[r2SCAN with HSE06 band edges] GeSiO4 (space group P3121), Al on Si's site (remark: further charges may be stable): zero-phonon energy for electron capture at a centre of charge 0 = 4.12 eV, d_FC (electron capture, initial charge state 0) = 1.28 eV, mean energy of the phonons coupled to electron capture by a center of charge 0 = 73 meV, Huang–Rhys factor S (lower bound, electron capture, q = 0) = 17.7, classical CC-diagram barrier to nonradiative electron trapping by a defect of charge 0 = 1.57 eV, peak emission energy E_em for electron capture at charge 0 (if radiative) = 2.84 eV
[r2SCAN with HSE06 band edges] orthorhombic Mg2 O3 Zn1 (space group Cmc2_1, No. 36), Mg vacancy: zero-phonon energy for electron capture at a centre of charge -1 = 1.58 eV, d_FC (electron capture, initial charge state -1) = 0.80 eV, mean energy of the phonons coupled to electron capture by a center of charge -1 = 58 meV, Huang–Rhys factor S (lower bound, electron capture, q = -1) = 13.7, classical CC-diagram barrier to nonradiative electron trapping by a defect of charge -1 = 0.19 eV, peak emission energy E_em for electron capture at charge -1 (if radiative) = 0.77 eV